Sn4Os3O14 in Pnnm / DFT (r2SCAN) / bulk modulus B0 234 GPa
triclinic AgBi16Zr15O56 in P1 / DFT (r2SCAN) / density 7.26 g cm⁻³